Computed values

Q: What does r²SCAN give for Zr3NiSi2 [Pnma]?
A: The nearest-neighbour bond length d(Ni–Si) is 2.32 Å, the nearest-neighbour bond length d(Zr–Ni) is 2.61 Å and the nearest-neighbour bond length d(Zr–Si) is 2.75 Å.

Task: estimate the r²SCAN+rVV10 result for ScIn2I5 [Cm].
Answer: nearest-neighbour bond length d(Sc–I) 2.75 Å and nearest-neighbour bond length d(In–I) 3.29 Å

Q: What does r²SCAN give for Ti2BiAs [P63/mmc, No. 194]?
A: The nearest-neighbour bond length d(Ti–As) is 2.54 Å and the nearest-neighbour bond length d(Ti–Bi) is 2.90 Å.

Task: estimate the r²SCAN result for Tb3Se4 [I-43d, No. 220].
Answer: nearest-neighbour bond length d(Tb–Se) 2.90 Å

Q: What does r²SCAN give for SrAu9In2 [R-3m, No. 166]?
A: The distance between nearest gold atoms is 2.76 Å, the nearest-neighbour bond length d(Au–In) is 3.22 Å and the nearest-neighbour bond length d(Sr–Au) is 3.26 Å.

Task: estimate the r²SCAN result for Ti2NbFe [P4/mmm, No. 123].
Answer: nearest-neighbour bond length d(Ti–Fe) 2.56 Å and nearest-neighbour bond length d(Ti–Nb) 2.90 Å

Q: What does r²SCAN+rVV10 give for BaAgInP2 [C2/m, No. 12]?
A: The nearest-neighbour bond length d(In–P) is 2.52 Å, the nearest-neighbour bond length d(Ag–P) is 2.55 Å and the nearest-neighbour bond length d(Ba–P) is 3.16 Å.

Q: What does r²SCAN+rVV10 give for C16H16O6 [P-1]?
A: The nearest-neighbour bond length d(C–H) is 1.08 Å, the nearest-neighbour bond length d(C–O) is 1.21 Å and the distance between nearest carbon atoms is 1.37 Å.

Q: What does r²SCAN give for Pb4LuSb3O13 [R3m, No. 160]?
A: The nearest-neighbour bond length d(Sb–O) is 1.94 Å, the nearest-neighbour bond length d(Lu–O) is 2.18 Å and the nearest-neighbour bond length d(Pb–O) is 2.28 Å.

Q: What does r²SCAN give for MgIr2Al2 [P4/mbm, No. 127]?
A: The nearest-neighbour bond length d(Ir–Al) is 2.53 Å and the nearest-neighbour bond length d(Mg–Al) is 2.82 Å.

Task: estimate the r²SCAN+rVV10 result for Ba4RhAuZn2 [P-6m2, No. 187].
Answer: nearest-neighbour bond length d(Au–Zn) 2.61 Å, nearest-neighbour bond length d(Rh–Zn) 2.61 Å, nearest-neighbour bond length d(Ba–Rh) 3.32 Å and nearest-neighbour bond length d(Ba–Zn) 3.32 Å

Q: What does r²SCAN give for MoPt5Zn4 [P4/mmm, No. 123]?
A: The nearest-neighbour bond length d(Pt–Zn) is 2.67 Å and the nearest-neighbour bond length d(Mo–Pt) is 2.76 Å.